- HfZrN2O [I4mm], neutral Zr vacancy, 25-atom cell: rev-vdW-DF2 (remark: doubtful: the moment doesn't fit the electron count, so bands are partly filled on this k-mesh) M_tot per cell 3.22 μB, maximum spin magnetic moment on a single atom 0.357 μB
- orthorhombic B₄PAs₂Sb [#25], neutral phosphorus self-interstitial, 64 atoms per supercell: r2SCAN+D3(BJ)-ATM M_tot per cell 0.926 μB, maximum spin magnetic moment on a single atom 0.089 μB
- rhombohedral InAl₄As₂Sb₃ [#160], substitutional sulfur impurity at the arsenic site (site 1 of 2), dopant: S, 12.5%: DFT-PBEsol (remark: doubtful: the moment doesn't fit the electron count, so bands are partly filled on this k-mesh) M_tot per cell 0.544 μB, maximum spin magnetic moment on a single atom 0.044 μB
- Cd2SeTe [Pmm2], Bi substituting for Se (site 2 of 3), 1 in 6: DFT-PBEsol (remark: doubtful) M_tot per cell 0.334 μB, maximum spin magnetic moment on a single atom 0.091 μB
- Na3Fe3Se6H2O22 [P1], close pair: DFT-r2SCAN M_tot per cell 13 μB, maximum spin magnetic moment on a single atom 4.076 μB
- chalcopyrite ZnSnAs2 [I-42d], Ta substituting for Zn, 1 in 8: AK13 (remark: doubtful: the moment doesn't fit the electron count, so bands are partly filled on this k-mesh) M_tot per cell 1.665 μB, maximum spin magnetic moment on a single atom 1.110 μB
- α-TeO₂ [#92], substitutional tungsten impurity at the tellurium site, site fraction 1/8: r2SCAN+rVV10 M_tot per cell 2 μB
- Ba2FeNbO6 [P4/mmm], Hf substituting for Nb, 1 in 4: DFT-r2SCAN (remark: not the ground state; doubtful) M_tot per cell 19 μB
- tetragonal Ta₂VO₆ [#136], substitutional lead impurity at the tantalum site, site fraction 1/8: DFT-r2SCAN (remark: not the ground state) M_tot per cell 8.999 μB, maximum spin magnetic moment on a single atom 2.140 μB
- rhombohedral NaLiSn₂Br₆ [#146], substitutional antimony impurity at the tin site (site 1 of 2), site fraction 1/6: DFT-r2SCAN M_tot per cell 1 μB, maximum spin magnetic moment on a single atom 0.428 μB
- ferroelectric LiNbO₃ [#161], substitutional silicon impurity at the lithium site, dopant: Si, 25%: DFT (LDA) (remark: doubtful: the moment doesn't fit the electron count, so bands are partly filled on this k-mesh) M_tot per cell 2.269 μB, maximum spin magnetic moment on a single atom 0.685 μB
- WO3 [P-421m], Re substituting for W, 1 in 8: DFT-PBEsol (remark: doubtful) M_tot per cell 0.333 μB, maximum spin magnetic moment on a single atom 0.044 μB
- MgAl2O4 [Cmcm], P substituting for Mg, 25% P: WC M_tot per cell 1 μB, maximum spin magnetic moment on a single atom 0.354 μB
- cubic Mg₃VO₄ [#221], substitutional chromium impurity at the vanadium site, site fraction 1/4: r2SCAN-L M_tot per cell 1 μB, maximum spin magnetic moment on a single atom 3.538 μB
- orthorhombic Li₂H₄O₂BrI [#25], neutral hydrogen vacancy (site 1 of 2), 40 atoms per supercell: DFT-PBEsol M_tot per cell 1 μB, maximum spin magnetic moment on a single atom 0.342 μB
- cubic Sr₃GeO₅ [#215], neutral germanium vacancy, 36 atoms per supercell: r2SCAN+D3(BJ)-ATM M_tot per cell 4 μB, maximum spin magnetic moment on a single atom 0.699 μB
- Cu3PSe4 [Pmn21], Co substituting for Cu (site 2 of 2), 1 in 12: TPSSh M_tot per cell 2 μB, maximum spin magnetic moment on a single atom 1.835 μB
- L12 FePd3 [Pm-3m], Si substituting for Pd, 1 in 24: DFT-r2SCAN (remark: doubtful) M_tot per cell 34.37 μB
- tetragonal HfZr₂CrN₄ [#119], neutral hafnium vacancy, 32 atoms per supercell: DFT-r2SCAN (remark: doubtful) M_tot per cell 12.13 μB
- rhombohedral Ca₄NiO₆ [#167], substitutional scandium impurity at the calcium site (8-fold site), dopant: Sc, 12.5%: DFT-PBEsol M_tot per cell 1 μB, maximum spin magnetic moment on a single atom 0.684 μB
- tetragonal FrAuCl₃ [#139], substitutional zinc impurity at the gold site (4-fold site), site fraction 1/8: r2SCAN+rVV10 (remark: doubtful) M_tot per cell 0.500 μB, maximum spin magnetic moment on a single atom 0.095 μB
- tetragonal K₄RhO₅ [#79], substitutional palladium impurity at the rhodium site, site fraction 1/4: r2SCAN+rVV10 M_tot per cell 11 μB, maximum spin magnetic moment on a single atom 1.254 μB
- orthorhombic CuSbTe [#62], substitutional manganese impurity at the copper site, site fraction 1/8: DFT-r2SCAN (remark: doubtful: the moment doesn't fit the electron count, so bands are partly filled on this k-mesh) M_tot per cell 4.556 μB, maximum spin magnetic moment on a single atom 4.317 μB
- wurtzite InP, substitutional nickel impurity at the indium site, site fraction 1/18: DFT (LDA) (remark: doubtful) M_tot per cell 1 μB, maximum spin magnetic moment on a single atom 0.441 μB
- triclinic VP₂O₇ [#1], neutral oxygen vacancy (site 1 of 4), 40 atoms per supercell: r2SCAN+D3(BJ)-ATM M_tot per cell 6 μB, maximum spin magnetic moment on a single atom 1.556 μB
- SrAl2P2 [P63/mmc], neutral P vacancy, 40-atom cell: AM05 (remark: doubtful: the moment doesn't fit the electron count, so bands are partly filled on this k-mesh) M_tot per cell 0.550 μB, maximum spin magnetic moment on a single atom 0.073 μB
- chalcopyrite MgGeP₂, substitutional silver impurity at the magnesium site, dopant: Ag, 6.25%: DD-r2SCANH (remark: doubtful) M_tot per cell 1 μB
- YScTa2O8 [C2], N substituting for O (site 4 of 4), 1 in 16: AM05 M_tot per cell 1 μB, maximum spin magnetic moment on a single atom 0.624 μB
- In4NP3 [Pmm2], neutral N vacancy, 32-atom cell: r2SCAN+D3(BJ) (remark: doubtful: the moment doesn't fit the electron count, so bands are partly filled on this k-mesh) M_tot per cell 0.852 μB, maximum spin magnetic moment on a single atom 0.047 μB
- orthorhombic CoZnSnO₄ [#74], neutral zinc vacancy, 28 atoms per supercell: r2SCAN+rVV10 M_tot per cell 14 μB, maximum spin magnetic moment on a single atom 2.845 μB
- AgCuBiO4 [Imma], neutral Bi interstitial, 28-atom cell: HSEsol M_tot per cell 1 μB, maximum spin magnetic moment on a single atom 0.702 μB
- CdIn2Se4 [I-42m], neutral In vacancy (site 2 of 2), 28-atom cell: SCAN+rVV10 M_tot per cell 1 μB, maximum spin magnetic moment on a single atom 0.245 μB